First-principles data

According to PET-OMat-S (machine-learned potential), Ta2Nb3As5 (space group C2/m, #12) has a formation energy per atom of -0.21 eV atom⁻¹.
According to r2SCAN+rVV10, ScSbSeTe2 (space group Cm, #8) (remark: doubtful: it includes the strain energy of another functional's geometry) has a formation energy per atom of -0.84 eV atom⁻¹.
According to MS2, Ta2NbCN2 (space group P3m1, #156) (remark: doubtful: it includes the strain energy of another functional's geometry) has a formation energy per atom of -0.86 eV atom⁻¹.
At the PBE+D3(BJ) level, Ge3S2Se4 (space group P3m1, #156) shows a formation energy per atom of -0.20 eV atom⁻¹.
At the DFT (PBE) level, Y3Ni6Ga2 (space group Im-3m, #229) shows a formation energy per atom of -0.55 eV atom⁻¹.
According to DFT (PBEsol), Fe3B (space group Cmcm) has a formation energy per atom of -0.25 eV atom⁻¹.
At the SCAN level, Au2Ta2P3Cl3 (space group Amm2, #38) (remark: doubtful: it includes the strain energy of another functional's geometry) shows a formation energy per atom of -0.43 eV atom⁻¹.
According to WC, GeSiO4 (space group P-42_1m, #113) (remark: doubtful: it includes the strain energy of another functional's geometry) has a formation energy per atom of -2.21 eV atom⁻¹.
According to DFT (PBEsol), NbMoCSi (space group Pmm2) has a formation energy per atom of -0.15 eV atom⁻¹.
According to DFT-LDA, CdHgSeTe (space group P3m1, #156) has a formation energy per atom of -0.22 eV atom⁻¹.
At the revPBE level, Ti3Sb (space group Pm-3n) (remark: doubtful: it includes the strain energy of another functional's geometry) shows a formation energy per atom of -0.36 eV atom⁻¹.
According to DFT (PBEsol), LiYTe2 (space group R-3m, #166) has a formation energy per atom of -1.31 eV atom⁻¹.
At the WC level, Ti2Nb3CrN6 (space group P3m1, #156) (remark: doubtful: it includes the strain energy of another functional's geometry) shows a formation energy per atom of -1.58 eV atom⁻¹.
According to SevenNet-0 (machine-learned potential), B4N3Sb (space group Amm2) (remark: doubtful: it includes the strain energy of another functional's geometry) has a formation energy per atom of -0.06 eV atom⁻¹.
According to DFT (PBEsol), H2CdGeO4 (space group Pm, #6) has a formation energy per atom of -1.34 eV atom⁻¹.
According to DFT (PBEsol), an atomically thin sheet of Ge3BiSb5Te12 has a formation energy per atom of -0.10 eV atom⁻¹.
According to PET-OMAD-S (machine-learned potential), ZrTiN2 (space group R-3m, #166) has a formation energy per atom of -1.92 eV atom⁻¹.
At the RPBE level, ScTaGa2 (space group Pmmm) shows a formation energy per atom of -0.30 eV atom⁻¹.
According to DFT (PBE), Co2Cu (space group I4/mmm, #139) has a formation energy per atom of 0.11 eV atom⁻¹.
At the r2SCAN meta-GGA level, BaPbV2O6 (space group P-6m2, #187) (remark: doubtful: it includes the strain energy of another functional's geometry) shows a formation energy per atom of -2.44 eV atom⁻¹.
At the DFT (PBEsol) level, Hf2CoNi3Si4 (space group C222, #21) shows a formation energy per atom of -0.81 eV atom⁻¹.
According to r2SCAN+D3(BJ)-ATM, P4O3S3 (space group C2) has a formation energy per atom of -0.83 eV atom⁻¹.
According to rSCAN, SrLaAuSi3 (space group Amm2, #38) (remark: doubtful: it includes the strain energy of another functional's geometry) has a formation energy per atom of -0.70 eV atom⁻¹.
At the DFT (PBE) level, barium iron tantalate (space group P4/mmm, #123) (remark: not the ground state) shows a formation energy per atom of -2.55 eV atom⁻¹.